DFT results

With r²SCAN, we obtain for Ca4NpN5 (space group I4/m) a theoretical smallest direct gap of 1.18 eV and a theoretical band-gap energy (incl. SOC) of 0.84 eV.
Calculations on ErIrGe (space group Pnma) with r²SCAN yield a Drude plasma energy ħΩ_p of 2.64 eV, an rms Fermi velocity ⟨v_F²⟩^(1/2) of 4.06 ×10⁵ m/s, a ρ_0 × λ of 30.5 ×10⁻¹⁶ Ω m², a lowest Drude plasma frequency of 2.11 eV, a maximum plasma energy ħω_p of 2.91 eV and a product of bulk resistivity and mean free path (ρ_0λ) along the optimal axis of 23.5 ×10⁻¹⁶ Ω m².
Calculations on SeO2 (space group P212121, orthorhombic) with r²SCAN+rVV10 yield an energy above the hull (EAH) of 20 meV per atom, a cohesive energy of 3.53 eV atom⁻¹ and a theoretical density of 4.29 g cm⁻³. As measured, SeO2 (selenolite, tetragonal, P42/mbc) has a density of 4.161 g/cm³ (299 K, X-ray diffraction).
Calculations on TlPu(CO3)2 (space group C2/c, monoclinic) with r²SCAN yield a Pu-projected spin moment magnitude from a calculation with spin-orbit coupling of 4.29 μ_B.
Calculations on La3Co7Pd2 (space group R-3m, rhombohedral) with r²SCAN yield a partial DOS of La 5d states at E_F per eV and La atom of 0.24, a partial DOS of La 4f states at E_F per eV and La atom of 0.040, a partial DOS of Co 3d states at E_F per eV and Co atom of 0.29 and a partial DOS of Pd 4d states at E_F per eV and Pd atom of 0.064.
Calculations on LaCuAlSi2 (space group I-4m2, tetragonal) with r²SCAN yield a real part of the dielectric function at 633 nm of -1.8 and an imaginary dielectric function ε_2(633 nm) of 19.
With r²SCAN, we obtain for VNi3Pt (space group Cm, monoclinic) a mean Bader charge on vanadium atoms of 1.25 e, a mean Bader charge on nickel atoms of -0.09 e and a mean Bader charge on platinum atoms of -0.97 e.
With r²SCAN, we obtain for Y4MgAg3 (space group Pmmm, orthorhombic) an interband contribution to ε_2 at 0.5 eV of 75, an interband contribution to ε_2 at 0.75 eV of 48, an interband contribution to ε_2 at 1 eV of 30, an interband contribution to ε_2 at 1.25 eV of 15, an interband contribution to ε_2 at 1.5 eV of 11 and an interband contribution to ε_2 at 2 eV of 10.
Calculations on AuIn2Ga (space group R3m, rhombohedral) with r²SCAN yield a mean Bader charge on gold atoms of -0.96 e, a mean Bader charge on indium atoms of 0.44 e and a mean Bader charge on gallium atoms of 0.08 e.
Calculations on La2Au4Ge3Bi (space group P-4m2, tetragonal) with r²SCAN yield a Drude plasma energy ħΩ_p of 3.37 eV, an rms Fermi velocity ⟨v_F²⟩^(1/2) of 5.25 ×10⁵ m/s, a ρ_0 × λ of 24.9 ×10⁻¹⁶ Ω m², a lowest Drude plasma frequency of 2.45 eV, a maximum plasma energy ħω_p of 3.75 eV and a product of bulk resistivity and mean free path (ρ_0λ) along the optimal axis of 20.5 ×10⁻¹⁶ Ω m².
Calculations on NbO2F (space group P-1, triclinic) with r²SCAN with spin–orbit coupling yield a VB spin splitting of 0.00 meV, a valence-band spin-splitting coefficient α of 0.00 eV Å, a CB spin splitting of 0.00 meV and a linear spin-splitting coefficient of the conduction band of 0.00 eV Å.
With HSE06, we obtain for Ba2O (space group P4/nmm, tetragonal) a theoretical energy band gap of 0.00 eV.
Calculations on LiTl2CuS2 (space group Ibam) with r²SCAN+rVV10 yield a Tl 6s PDOS per atom integrated over occupied states of 1.8, a barycentre of the filled part of the Tl 6s band referenced to the valence band edge E_v of -5.25 eV, a Tl 6p PDOS per atom integrated over occupied states of 1.1, a Cu 3d PDOS per atom integrated over occupied states of 9.7, a barycentre of the filled part of the Cu 3d band referenced to the valence band edge E_v of -1.98 eV and a S 3p PDOS per atom integrated over occupied states of 4.9.
Calculations on Y3RhIr2Sn3 (space group P-62m, hexagonal) with r²SCAN yield an interband contribution to ε_2 at 0.5 eV of 50, an interband contribution to ε_2 at 0.75 eV of 21, an interband contribution to ε_2 at 1 eV of 16, an interband contribution to ε_2 at 1.25 eV of 15, an interband contribution to ε_2 at 1.5 eV of 18 and an interband contribution to ε_2 at 2 eV of 14.
With r²SCAN, we obtain for PdCu7 (space group Fm-3m, cubic) an elastic stiffness C11 of 210 GPa, an elastic stiffness C12 of 144 GPa and an elastic stiffness C44 of 92.5 GPa.
With r²SCAN+rVV10, we obtain for Y2Se (space group Cmcm, orthorhombic) a bare Drude plasma energy of 2.61 eV, a smallest principal Drude plasma energy ħω_p of 2.16 eV, a lowest plasmon energy of 13.18 eV, a solar absorptivity of the opaque material of 59 %, a light transmittance τ_v of a 10 nm layer of 42 % and a hyperbolic bandwidth of 0.00 eV.